As measured, LiNbO3 (R3c) has a band gap of 4.0 eV (approximate). With r2SCAN, we obtain for rhombohedral lithium niobate [R3c] a calculated band gap of 4.00 eV. With r2SCAN, we obtain for RbRaBr3 [Pnma] a formation energy of -2.27 eV/atom.